Computed values

[transition-state theory with Eckart tunneling on r²SCAN-D4//ωB97X-D3(BJ)] gas-phase oxidative addition Ir(acac)(CO)2 + N2H4 → Ir(acac)(NH2)2(CO)2, acac: acetylacetonate (remark: the same calculation in ωB97M-V missed its lab check on rates; spin-contaminated; may be far slower at low pressure): log10 of the rate constant in cm³ molecule⁻¹ s⁻¹ (100 °C, high-pressure limit) = -37.4, log10 of the rate constant in cm³ molecule⁻¹ s⁻¹ (200 °C, high-pressure limit) = -32.5, log10 of the rate constant in cm³ molecule⁻¹ s⁻¹ (300 °C, high-pressure limit) = -29.2, log10 of the rate constant in cm³ molecule⁻¹ s⁻¹ (400 °C, high-pressure limit) = -26.9
[transition-state theory with Eckart tunneling on PW6B95-D3(BJ)//ωB97X-D3(BJ)] O-transfer channel of the gas-phase Co(CO)2(NO) + N2O reaction leading to CoO(CO)2(NO) + N2 (remark: the same calculation in ωB97M-V missed its lab check on rates; spin-contaminated; a lower saddle may exist; one step's saddle wasn't found in DFT; needs a change of spin, so may be far slower): log10 of the rate constant in cm³ molecule⁻¹ s⁻¹ (100 °C, triplet path, high-pressure limit) = -29.2, log10 of the rate constant in cm³ molecule⁻¹ s⁻¹ (200 °C, triplet path, high-pressure limit) = -25.6, log10 of the rate constant in cm³ molecule⁻¹ s⁻¹ (300 °C, triplet path, high-pressure limit) = -23.3, log10 of the rate constant in cm³ molecule⁻¹ s⁻¹ (400 °C, triplet path, high-pressure limit) = -21.6
[transition-state theory with Eckart tunneling on PBE0-D3(BJ)//ωB97X-D3(BJ)] gas-phase reaction Hf(CH3)2Cp2 + Si(OH)2(OSiH3)2 → Hf(OSi(OH)(OSiH3)2)(CH3)Cp2 + CH4, second reactant: a molecular model of a geminal silanol; surface modeled: silica (remark: not checked against measurements): log10 of the rate constant in cm³ molecule⁻¹ s⁻¹ (100 °C, high-pressure limit) = -18.2, log10 of the rate constant in cm³ molecule⁻¹ s⁻¹ (200 °C, high-pressure limit) = -18.2, log10 of the rate constant in cm³ molecule⁻¹ s⁻¹ (300 °C, high-pressure limit) = -18.2, log10 of the rate constant in cm³ molecule⁻¹ s⁻¹ (400 °C, high-pressure limit) = -18.2
[transition-state theory with Eckart tunneling on ωB97M-V//ωB97X-D3(BJ)] gas-phase ligand exchange Pt(MeCp)(CH3)3 + SiH2I2 → Pt(MeCp)(CH3)2I + SiH2ICH3 (remark: not checked against measurements; part of the path wasn't followed, so the barrier may be higher): log10 of the rate constant in cm³ molecule⁻¹ s⁻¹ (100 °C, high-pressure limit) = -37.5, log10 of the rate constant in cm³ molecule⁻¹ s⁻¹ (200 °C, high-pressure limit) = -33.2, log10 of the rate constant in cm³ molecule⁻¹ s⁻¹ (300 °C, high-pressure limit) = -30.3, log10 of the rate constant in cm³ molecule⁻¹ s⁻¹ (400 °C, high-pressure limit) = -28.3
[transition-state theory with Eckart tunneling on r²SCAN-D4//ωB97X-D3(BJ)] the gas-phase reaction CH3C(O)OH + Si(CH3)(OSiH3)3 → CH4 + Si(OSiH3)3(OC(O)(CH3)), second reactant: a molecular model of a methyl; surface modeled: a low-k organosilicate (remark: not checked against measurements): log10 of the rate constant in cm³ molecule⁻¹ s⁻¹ (100 °C, high-pressure limit) = -34.1, log10 of the rate constant in cm³ molecule⁻¹ s⁻¹ (200 °C, high-pressure limit) = -30.4, log10 of the rate constant in cm³ molecule⁻¹ s⁻¹ (300 °C, high-pressure limit) = -27.9, log10 of the rate constant in cm³ molecule⁻¹ s⁻¹ (400 °C, high-pressure limit) = -26.2
[transition-state theory with Eckart tunneling on ωB97M-V//ωB97X-D3(BJ)] SiH2Cl2 + HI → SiH2ClI + HCl (gas-phase protonolysis) (remark: this method missed its lab check on rates): log10 of the rate constant in cm³ molecule⁻¹ s⁻¹ (100 °C, high-pressure limit) = -34.9, log10 of the rate constant in cm³ molecule⁻¹ s⁻¹ (200 °C, high-pressure limit) = -30.2, log10 of the rate constant in cm³ molecule⁻¹ s⁻¹ (300 °C, high-pressure limit) = -27.1, log10 of the rate constant in cm³ molecule⁻¹ s⁻¹ (400 °C, high-pressure limit) = -25.0
[transition-state theory with Eckart tunneling on CCSD(T)//ωB97X-D3(BJ)] gas-phase abstraction pathway from In(CH3)3 + CH3 to In(CH2)(CH3)2 + CH4 (remark: this method's rates of abstraction were about tenfold off measurements; its basis overbinds saddles with such heavy atoms, so the barrier is probably too low): log10 of the rate constant in cm³ molecule⁻¹ s⁻¹ (100 °C, high-pressure limit) = -19.3, log10 of the rate constant in cm³ molecule⁻¹ s⁻¹ (200 °C, high-pressure limit) = -18.1, log10 of the rate constant in cm³ molecule⁻¹ s⁻¹ (300 °C, high-pressure limit) = -17.3, log10 of the rate constant in cm³ molecule⁻¹ s⁻¹ (400 °C, high-pressure limit) = -16.6
[transition-state theory with Eckart tunneling on r²SCAN-D4//ωB97X-D3(BJ)] gas-phase reaction Mo(cyclo[CH2CHCHCHCHCHCH])(CO)2 + SiH3OH → MoH(cyclo[CH2CHCHCHCHCHCH])(OSiH3)(CO)2, second reactant: a molecular model of a lone silanol, in its smallest model; surface modeled: silica (remark: not checked against measurements): log10 of the rate constant in cm³ molecule⁻¹ s⁻¹ (100 °C, high-pressure limit) = -13.0, log10 of the rate constant in cm³ molecule⁻¹ s⁻¹ (200 °C, high-pressure limit) = -13.5, log10 of the rate constant in cm³ molecule⁻¹ s⁻¹ (300 °C, high-pressure limit) = -13.7, log10 of the rate constant in cm³ molecule⁻¹ s⁻¹ (400 °C, high-pressure limit) = -13.9
[transition-state theory with Eckart tunneling on PW6B95-D3(BJ)//ωB97X-D3(BJ)] insertion reaction ZrF4 + SiH2 → Zr(SiH2F)F3 in the gas phase (remark: the same calculation in ωB97M-V missed its lab check on rates; in ωB97M-V at 300 °C it's limited by collisions, so only an upper bound; overstated, as the saddle lies below the reactants; may be far slower at low pressure): log10 of the rate constant in cm³ molecule⁻¹ s⁻¹ (100 °C, high-pressure limit) = -9.4, log10 of the rate constant in cm³ molecule⁻¹ s⁻¹ (200 °C, high-pressure limit) = -9.3, log10 of the rate constant in cm³ molecule⁻¹ s⁻¹ (300 °C, high-pressure limit) = -9.3, log10 of the rate constant in cm³ molecule⁻¹ s⁻¹ (400 °C, high-pressure limit) = -9.2
[transition-state theory with Eckart tunneling on PW6B95-D3(BJ)//ωB97X-D3(BJ)] gas-phase reaction Si(CH3)2(N(CH3)2)2 + SiCl(OSiH3)3 → SiCl(CH3)2(N(CH3)2) + Si(OSiH3)3(N(CH3)2), second reactant: a molecular model of a chloride; surface modeled: silica (remark: not checked against measurements; part of the path wasn't followed, so the barrier may be higher): log10 of the rate constant in cm³ molecule⁻¹ s⁻¹ (100 °C, high-pressure limit) = -30.4, log10 of the rate constant in cm³ molecule⁻¹ s⁻¹ (200 °C, high-pressure limit) = -27.8, log10 of the rate constant in cm³ molecule⁻¹ s⁻¹ (300 °C, high-pressure limit) = -26.1, log10 of the rate constant in cm³ molecule⁻¹ s⁻¹ (400 °C, high-pressure limit) = -24.8
[transition-state theory with Eckart tunneling on PBE0-D3(BJ)//ωB97X-D3(BJ)] the gas-phase reaction Ru(tmm)(CO)2 + HOSiH2OSiH2OH → RuH(OSiH2OSiH2OH)(tmm)(CO)2, second reactant: a molecular model of a pair of neighbouring silanols; surface modeled: silica; tmm: trimethylenemethane (remark: not checked against measurements; in ωB97M-V at 300 °C it's limited by the product's own Gibbs energy, so only an upper bound; the pair has a much lower bound form, so the molecule may stay on the site instead; the new group bends back onto the metal, which a surface may not allow; a proton relay through the neighboring OH wasn't searched, and can be far lower; a species has a lower, rearranged form; needs a change of spin, so may be far slower; a species is a high-lying triplet, not what would really form): log10 of the rate constant in cm³ molecule⁻¹ s⁻¹ (100 °C, singlet path, high-pressure limit) = -31.5, log10 of the rate constant in cm³ molecule⁻¹ s⁻¹ (200 °C, singlet path, high-pressure limit) = -28.0, log10 of the rate constant in cm³ molecule⁻¹ s⁻¹ (300 °C, singlet path, high-pressure limit) = -25.7, log10 of the rate constant in cm³ molecule⁻¹ s⁻¹ (400 °C, singlet path, high-pressure limit) = -24.0
[transition-state theory with Eckart tunneling on r²SCAN-D4//ωB97X-D3(BJ)] metathesis reaction InF3 + BH3 → InHF2 + BH2F in the gas phase (remark: not checked against measurements; in ωB97M-V at 300 °C it's limited by collisions, so only an upper bound; overstated, as the saddle lies below the reactants): log10 of the rate constant in cm³ molecule⁻¹ s⁻¹ (100 °C, high-pressure limit) = -9.2, log10 of the rate constant in cm³ molecule⁻¹ s⁻¹ (200 °C, high-pressure limit) = -9.2, log10 of the rate constant in cm³ molecule⁻¹ s⁻¹ (300 °C, high-pressure limit) = -9.1, log10 of the rate constant in cm³ molecule⁻¹ s⁻¹ (400 °C, high-pressure limit) = -9.1